Task: estimate the B3LYP-D4/C-PCM result for the intermediate on the aqueous pathway for Al–N bond cleavage by HF plus H3O⁺ in the AlCl2(H2O)–NHAl(OH)2(H2O) cluster representing AlN (3 further explicit waters, etchant at 1 mol/L, its parts already together, a path on which the metal first binds the new group; at this point: with the bond whole and a new group other than water on the metal).
Answer: Al-N distance (bond to the leaving group) 1.966 Å, Al-F distance (new bond) 1.798 Å and angle between the new bond and the bond to the leaving group 97 degrees